Crystal & Symmetry & System & Functional & e²qQ/h of ²⁷Al [MHz] & ∫(ρ↑ − ρ↓) dV over the atom's Voronoi cell [electrons] \\
\hline
wurtzite AlN & P6_3mc & Mg-vacancy pair (Mg_Al–Vac_N), charge +1, spin 1/2, about Cs symmetry, nucleus: Al with 4 N at 1.84 to 1.90 Å, 3.16 Å from the atom with the most spin & PBEsol on HSE06 geometries & -4.26 & 0.005 \\